Calculated properties

Q: What does r²SCAN give for CaPd (space group Pnma)?
A: The interband ε2 (3 eV) is 6.7 and the interband ε2 (5 eV) is 4.5.

Task: estimate the r²SCAN result for Y₃Mg₃Pd₂Zn (space group P6̄2m).
Answer: interband ε2 (3 eV) 9.2 and interband ε2 (5 eV) 5.4

Q: What does r²SCAN give for CaYNi₂ (space group Amm2)?
A: The interband ε2 (0.5 eV) is 47, the interband ε2 (0.75 eV) is 36, the interband ε2 (1 eV) is 27, the interband ε2 (1.25 eV) is 28, the interband ε2 (1.5 eV) is 24 and the interband ε2 (2 eV) is 16.

Q: What does r²SCAN give for Ba₆Ag₅Au (space group Cmmm)?
A: The interband ε2 (3 eV) is 8.2 and the interband ε2 (5 eV) is 4.4.

Q: What does r²SCAN give for Mg₄PtAu₂ (space group R3̄m)?
A: The interband ε2 (0.5 eV) is 43, the interband ε2 (0.75 eV) is 33, the interband ε2 (1 eV) is 29, the interband ε2 (1.25 eV) is 33, the interband ε2 (1.5 eV) is 38 and the interband ε2 (2 eV) is 19.

Q: What does r²SCAN give for Ag₃Te (space group I4/mmm)?
A: The interband ε2 (0.5 eV) is 20, the interband ε2 (0.75 eV) is 20, the interband ε2 (1 eV) is 13, the interband ε2 (1.25 eV) is 14, the interband ε2 (1.5 eV) is 17 and the interband ε2 (2 eV) is 18.

Q: What does r²SCAN give for La₆Co₂Ga (space group Immm)?
A: The interband ε2 (3 eV) is 15 and the interband ε2 (5 eV) is 5.4.

Task: estimate the r²SCAN result for ScNbPd14 (space group P4/mmm).
Answer: interband ε2 (0.5 eV) 86, interband ε2 (0.75 eV) 50, interband ε2 (1 eV) 38, interband ε2 (1.25 eV) 32, interband ε2 (1.5 eV) 37 and interband ε2 (2 eV) 28

Task: estimate the r²SCAN result for MgZrIn₂ (space group P4/mmm).
Answer: interband ε2 (3 eV) 16 and interband ε2 (5 eV) 13

Task: estimate the r²SCAN result for Sc₄Ru₃Ge (space group R3̄m).
Answer: interband ε2 (3 eV) 14 and interband ε2 (5 eV) 11

Task: estimate the r²SCAN result for Sr2Pd4Al3 (space group Cmce).
Answer: interband ε2 (3 eV) 8.5 and interband ε2 (5 eV) 5.2

Q: What does r²SCAN give for Sr₂RhIrSn₄ (space group Amm2)?
A: The interband ε2 (0.5 eV) is 37, the interband ε2 (0.75 eV) is 24, the interband ε2 (1 eV) is 25, the interband ε2 (1.25 eV) is 19, the interband ε2 (1.5 eV) is 14 and the interband ε2 (2 eV) is 11.

Q: What does r²SCAN give for Ca₅Pd₆Sn₆ (space group Im3̄m)?
A: The interband ε2 (3 eV) is 12 and the interband ε2 (5 eV) is 5.8.

Q: What does r²SCAN give for Ca₃Cu₆Al₂ (space group Im3̄m)?
A: The interband ε2 (3 eV) is 8.2 and the interband ε2 (5 eV) is 4.5.

Task: estimate the r²SCAN result for Ta₃W₂Mo (space group Cmmm).
Answer: interband ε2 (0.5 eV) 31, interband ε2 (0.75 eV) 25, interband ε2 (1 eV) 24, interband ε2 (1.25 eV) 23, interband ε2 (1.5 eV) 24 and interband ε2 (2 eV) 15

Task: estimate the r²SCAN result for Co3Rh (space group Pmm2).
Answer: interband ε2 (3 eV) 17 and interband ε2 (5 eV) 5.6